First-principles data

r2SCAN+D3(BJ) run on TaRuRhGe(100) surface in I4̄m2, No. 119, 8.0 Å thick layer finished: DOS near E_F (about ±0.2 eV) = 0.697 states/eV per atom
EAM (force field) run on Fe3Ni5 in R3m, (11-20) surface, 6.2 Å film finished: surface formation energy = 1.88 J/m^2
DFT-PBEsol run on Rh₃Pt₅ in C2, No. 5, neutral vacant Rh site (next to 8 Pt and 4 Rh), supercell size: 32 atoms finished: DOS near E_F (about ±0.4 eV) = 1.508 states/eV per atom
DFT-HSE06 run on NiAgCu2Al6 in P3m1, Au substituting for Ni, 1 in 4 finished: DOS near E_F (about ±0.4 eV) = 0.235 states/eV per atom
DFT-PBEsol run on Hf2Pd in Fd-3m, neutral Pd-on-Hf antisite (14-fold site), 24-atom cell, Hf-rich finished: ΔE_f = 0.84 eV
DFT-r2SCAN run on La₄ZnAl₂(101̄1) surface in R3̄m, No. 166, 13.4 Å thick layer finished: DOS near E_F (about ±0.2 eV) = 0.953 states/eV per atom
DFT-PBEsol run on HgZnTe2 in P2, Li substituting for Zn (site 2 of 2), 1 in 6 finished: substitution energy = -0.29 eV
DFT-PBEsol run on Pt₃In in P6₃/mmc, No. 194, neutral vacant Pt site, In-rich case, periodic cell with 24 atoms finished: ΔE_f = 0.53 eV
SevenNet-0 (machine-learned potential) run on Ge2Si5C in Amm2, O substituting for C, 1 in 4 finished: substitution energy = -2.78 eV
MACE-MPA-0 (machine-learned potential) run on Cr₃C₂(0001) surface in R3̄c, No. 167, 4.5 Å thick layer (remark: doubtful) finished: surface formation energy = 2.92 J/m^2
DFT-HSE06 run on ScHfRuCo in P4mm, (110) surface, 6.7 Å film finished: net magnetic moment μ = 0.23 μB per atom
DFT-r2SCAN run on Ag₈Ge(100) surface in I4/mmm, No. 139, 12.9 Å thick layer finished: mean distance to the closest neighbouring atom = 2.822 angstrom, slab thickness between the outermost nuclei = 11.43 angstrom, minimum distance between any two atoms = 2.726 angstrom
DFT-r2SCAN run on ZrCu2Si2 in Fmmm finished: V/N = 14.3 Å³/atom
SOGGA run on Ag3GeS4 in Pmn21 finished: DOS near E_F (about ±0.4 eV) = 0.597 states/eV per atom
DFT-PBEsol run on VTaC₂, (100)-cut slab, thickness ≈ 13 Å, Cr substituted for the outermost V (remark: doubtful) finished: net magnetic moment μ = 0.07 μB per atom
PET-OMat-S (machine-learned potential) run on CsNaMg2Sb2 in P4mm, Sn substituting for Sb (site 2 of 2), 1 in 8 finished: substitution energy = 1.39 eV
DFT-HSE06 run on Zr3Sn in Pm-3m, (111) surface, 7.6 Å film finished: workfunction = 4.02 eV
DFT-PBEsol run on Fe₂PtPdSi₂ in P4mm, No. 99, substitutional Ru on the Fe site, site fraction 1/8 finished: DOS near E_F (about ±0.4 eV) = 0.653 states/eV per atom, electron spin polarization in an energy window around E_F = -58.37 %, net spin magnetic moment per cell = 13.45 Bohr magnetons, maximum local spin moment = 1.923 Bohr magnetons
HSE06+D3 run on ordered Hf₀.₅Ti₀.₅S₂ in C2/m, No. 12 finished: computed bandgap energy = 1.14 eV
PET-MAD-S 1.6 (machine-learned potential) run on LaRhNiSnSb in P4/nmm, No. 129, neutral antisite Rh on the Sb sublattice, 30-atom cell, μ_i = μ_i(pure element) finished: ΔE_f = 2.20 eV
DFT-r2SCAN run on SrNiAs₂ in C2/c, No. 15, substitutional P on the As site (4-fold site), site fraction 1/16 finished: DOS near E_F (about ±0.4 eV) = 0.389 states/eV per atom
DFT (LDA) run on Sc₂CF₂ in P3̄m1, No. 164 (remark: doubtful: it includes the strain energy of another functional's geometry) finished: formation energy = -2.66 eV/atom
DFT-HSE06 run on BaBePH(112̄0) surface in P3m1, No. 156, 9.9 Å thick layer finished: slab thickness between the outermost nuclei = 9.925 angstrom, minimum distance between any two atoms = 1.435 angstrom
HISS run on rutile MgF2 in P42/mnm, (110) surface, 9.8 Å film finished: computed bandgap energy = 9.32 eV; vs experiment: bulk MgF2 (P42/mnm): optical gap 11.8 eV (single crystal)